Crystal & Case & Theory & Remark & Ru 3d5/2 core-level binding energy (CLBE, Fermi-level reference, aligned to one measured peak) [eV] & Binding energy offset of the ruthenium 3d5/2 photoemission peak from the substrate's own peak [eV] \\
\hline
H_fcc/Ru(0001) at θ_H = 1 & surface Ru atom (bonded to 2 H and 9 Ru, and to O of the adsorbate; level with the adsorbate-free surface's top heavy atom; one of 3 alike) beside reacted RuO4 (turned into HO4Ru (with H from the slab, on Ru)), coverage 0.99 × 10¹⁴ cm⁻² & RPBE ΔSCF on r2SCAN+rVV10 geometries & its lab check passed, but had no case like this; other products may be lower & 279.93 & -0.07 \\